According to SevenNet-l3i5+D3(BJ) (machine-learned potential), orthorhombic InSbSe$_3$ (Cmc2$_1$) (remark: without LO-TO splitting) has an ω$_{max}$(Γ) of 203 1/cm.
At the MS2 level, monoclinic Sr$_2$Si$_3$O$_8$ (C2/m) shows a calculated minimum vertical band gap of 4.568 eV.
According to vdW-DF-C09, rhombohedral In$_2$Ga$_2$Sb$_3$As (R3m) has a formation energy from the elements of -0.07 eV/atom.
At the r²SCAN level, orthorhombic ordered ScZn$_{2.5}$Cd$_{0.5}$ (Amm2) shows a mass density of 6.428 g/cm^3, a mean nearest-neighbor separation of 2.733 Å, a lattice parameter along the a axis of 4.374 Å, a cell length b of 6.380 Å, a unit-cell parameter c of 9.797 Å and an average of the 12 shortest interatomic distances from the Cd site of 2.905 Å.
At the GGA-PBEsol level, tetragonal ZrPt$_5$Co$_2$ (I4/mmm) shows a DOS within ~0.2 eV of E$_F$ of 0.894 states/eV per atom, a spin polarization near the Fermi level of -49.43 %, a Voigt–Reuss–Hill shear modulus of 106.3 GPa, a Young's modulus (Voigt–Reuss–Hill average) of 278.6 GPa, an elastic stiffness coefficient c$_{11}$ of 358.0 GPa and an elastic stiffness coefficient c$_{12}$ of 189.4 GPa.
According to GGA-PBEsol, trigonal CdTiSO$_6$ (P$\bar{3}$1c) has a formation energy from the elements of -1.74 eV/atom.
According to M08-SO, monoclinic InAsS (C2/m) (on the lattice of InSbS) has a calculated minimum vertical band gap of 3.400 eV.
According to HSE, orthorhombic MnFePdNi$_5$ (Amm2) has a magnetization M of 1.44 μB per atom.
At the MS1 level, trigonal BaSi$_2$ (+0.75% biaxial strain in the (11-20) plane) shows a DOS within ~0.2 eV of E$_F$ of 0.207 states/eV per atom, a mean magnitude of the group velocity on the Fermi surface of 5.537 10⁵ m/s, an E$_{strained}$ − E$_{unstrained}$ of 0.890 meV/atom and a direction-averaged in-plane stress σ$_{ip}$ (positive for tension) of 0.866 GPa.
According to r²SCAN, N3Cl (Cmc21) has an electron effective mass m* of 1.81 m_e.
According to HISS, BaSr2Zn4 (Immm) has a calculated VBM–CBM gap of 0.00 eV.
At the LDA level, triclinic C$_{26}$H$_{18}$Se$_2$ (P$\bar{1}$) (at 4 GPa) shows a calculated minimum vertical band gap of 1.715 eV.